## low cristobalite (SiO2)
GGA-PBEsol results
remark: doubtful: it includes the strain energy of another functional's geometry
structural energy difference relative to the C2221 form: -0.31 meV atom⁻¹